DFT results

HISS gives Al substituting for Ga (4-fold site) in Sr2Ni4Ga3Sn in C222 (1 in 9) a DOS near E$_{F}$ (about ±0.4 eV) of 0.383 states/eV per atom. PET-OMat-S (machine-learned potential) gives ScZrRuAg in P4mm a Hill shear modulus of 36.87 GPa, an E$_{VRH}$ of 98.87 GPa, an elastic stiffness c11 of 180.8 GPa, an elastic stiffness c12 of 62.25 GPa, an elastic stiffness c13 of 88.46 GPa and an elastic stiffness c33 of 110.2 GPa. SevenNet-0 (machine-learned potential) predicts that Mg$_{4}$Rh$_{3}$Cu in I4/mmm has a Hill shear modulus of 34.37 GPa, an E$_{VRH}$ of 93.24 GPa, an elastic stiffness c11 of 172.9 GPa, an elastic stiffness c12 of 51.99 GPa, an elastic stiffness c13 of 99.70 GPa and an elastic stiffness c33 of 123.9 GPa. vdW-DF-cx predicts that the (100) surface of Pd$_{7}$In in I4/mmm (9.8 Å film) has a work function of 4.9 eV. DFT-r2SCAN gives $\mathrm{Cd_{Na}}$ in KNaSmTaO$_{5}$ in P4/nmm (1 in 4) a M$_{tot}$ per cell of 21 μ_B and a largest local spin magnetic moment μ$_{spin}$ of 5.032 μ_B. MACE-MPA-0 (machine-learned potential) predicts that Al$_{3}$PAs$_{2}$ in P6$_{3}$mc has a volume of 23 Å³/atom. HSEsol predicts that $\mathrm{Y_{Ba}}$ in BaAuSb in P6$_{3}$/mmc (1 in 8) has a M$_{tot}$ per cell of 1 μ_B and a largest local spin magnetic moment μ$_{spin}$ of 0.135 μ_B. DFT-PBEsol predicts that the (110) surface of ScAg$_{8}$ in I4/mmm (12.2 Å film) has a DOS near E$_{F}$ (about ±0.2 eV) of 0.492 states/eV per atom. DD-RSH-CAM gives TiPbO$_{4}$ in I4$_{1}$md a computed max. energy gap near E$_{F}$ of 3.136 eV and a computed energy gap between occupied and unoccupied states of 3.136 eV. DFT-r2SCAN predicts that a neutral F vacancy in NaBiF6 in R-3 (32-atom cell, from the pure elements) has an energy of formation of 2.7 eV. HISS predicts that the (110) surface of NbW5Mo4 in P4/mmm (4.5 Å film) (remark: doubtful: it includes the strain energy of another functional's geometry) has a surface energy γ of 3.6 J m⁻². mTASK gives T′-La$_{4}$Ni$_{3}$O$_{8}$ a DOS near E$_{F}$ (about ±0.4 eV) of 0.219 states/eV per atom. DFT-r2SCAN predicts that $\mathrm{Cu_{Al}}$ in zinc-blende AlAs in F$\bar{4}$3m (1 in 16) has an a-axis length of 5.666 Å, a mean dopant-site bond length (CN = 4) of 2.391 Å and a per-atom volume change ΔV/V$_{0}$ of -0.631 %. WC predicts that NbW$_{2}$ in Fd$\bar{3}$m has a DOS near E$_{F}$ (about ±0.4 eV) of 1.017 states/eV per atom. DFT-r2SCAN gives the (110) surface of HfPd$_{4}$Au$_{4}$ in I4/mmm (12.2 Å film) a work function of 4.8 eV. DFT-PBEsol predicts that Ti2CrRh in P4/mmm has a DOS near E$_{F}$ (about ±0.2 eV) of 0.784 states/eV per atom and an average Fermi velocity of 3.170 10⁵ m/s. DFT (LDA) predicts that $\mathrm{Al_{Ge}}$ (6-fold site) in V$_{10}$Ge$_{7}$ in P$\bar{3}$1m (14.3% Al) has a DOS near E$_{F}$ (about ±0.4 eV) of 0.811 states/eV per atom. HSEsol+SOC gives a (10$\bar{1}$0)-oriented film of Rh$_{2}$In$_{2}$Sn (about 8 Å thick (on the ordered crystal's own axes), with Ga for the outermost In) a DOS near E$_{F}$ (about ±0.2 eV) of 0.357 states/eV per atom. DFT-r2SCAN predicts that the (11$\bar{2}$0) surface of ordered CdS$_{0.8}$Se$_{0.2}$ in R$\bar{3}$m (5.8 Å film) has a ⟨d$_{NN}$⟩ of 2.686 Å, a slab thickness between the outermost nuclei of 4.064 Å and a min. internuclear distance of 2.631 Å. r²SCAN+D4 gives $\mathrm{Sb_{Cd}}$ in Ag$_{2}$CdSiSSe$_{3}$ in Cm (1 in 4) (remark: doubtful) a M$_{tot}$ per cell of 0.259 μ_B and a largest local spin magnetic moment μ$_{spin}$ of 0.089 μ_B. r²SCAN+SOC predicts that Ta$_{3}$Mo in Pmma has a DOS near E$_{F}$ (about ±0.2 eV) of 0.887 states/eV per atom. DFT-r2SCAN predicts that Sr$_{3}$PbZr$_{4}$Se$_{12}$ in Pm has a mean interatomic distance between strontium and its 8 nearest neighbouring atoms of 3.255 Å and a mean interatomic distance between lead and its 8 nearest neighbouring atoms of 3.272 Å. optPBE-vdW gives $\mathrm{S_{Br}}$ in Ba$_{2}$HgO$_{2}$Br$_{2}$ in C2/m (1 in 8) a M$_{tot}$ per cell of 0.999 μ_B and a largest local spin magnetic moment μ$_{spin}$ of 0.429 μ_B. DFT (LDA) predicts that the (10$\bar{1}$0) surface of TiNi$_{2}$Si$_{6}$ in P$\bar{3}$m1 (12.8 Å film) has a work function of 5.0 eV.